Computed values

Task: estimate the PBE result for Al2SbBi (space group Pm) (remark: doubtful: it includes the strain energy of another functional's geometry).
Answer: ΔE relative to the Pm ordered structure (44% unlike pairs) -0.117 meV per atom